r2SCAN gives an O atom (bonded to 3 In and 1 Zn; 3.55 Å from the defect) at interstitial H (charge -1; as a hydroxyl; nearest metals Zn at 2.4 Å, In at 2.6 Å, In at 2.6 Å, Zn at 2.8 Å and In at 3.2 Å) in InGaZnO4 (amorphous) (remark: such values missed their lab check; a learned potential made the glass; it may ionize in a larger cell; metals trap two of the electrons, and in HSE06 such forms are almost never as stable as charge +1; includes a lasting rearrangement of the glass; the sign means little, as η is near 1) a ¹⁷O QCC (C_Q) of 2.22 MHz and an electric field gradient asymmetry parameter of 0.91.